First-principles data

Ag2BrCl (space group P4/mmm)
functional: DFT-PBEsol
excess enthalpy over a mechanical mixture of Fm-3m AgBr and Fm-3m AgCl: 6.153 meV per atom